With r2SCAN, we obtain for the S_N-S_N complex in zinc-blende boron nitride (q = 0) (remark: such values missed their lab check) a N 1s binding energy shift from the defect-free crystal in the initial-state approximation, for one atom 2.3 Å from the defect centre (lower value of 2 site types at this distance) of -0.51 eV, an initial-state N 1s core-level binding energy shift relative to the pristine crystal, averaged over 2 atoms at 2.3 Å from the defect center (higher value of 2 inequivalent site types at that distance) of 0.51 eV, a N 1s binding energy shift from the defect-free crystal in the initial-state approximation, for one atom 2.9 Å from the defect centre (lower value of 2 site types at this distance) of 0.32 eV, a N 1s BE shift vs. defect-free bulk in the initial-state approximation (single atom 2.9 Å from the defect centre, higher-valued of 2 environments at this distance) of 0.40 eV, an initial-state N 1s core-level shift (CLS, binding-energy scale) from the perfect lattice for one atom in the shell 3.4 Å from the defect center, ranked 3rd of the shell's 3 site classes by decreasing value of 0.00 eV and a mean initial-state N 1s binding energy shift from the pristine crystal for 2 atoms at 3.4 Å from the defect centre, 2nd highest in value of 3 inequivalent sets there of 0.20 eV.